Computed values

gaseous BaMe⁺, singlet, cation of: methylbarium by ωB97X-D3(BJ) -> Ba-C distance 2.515 Å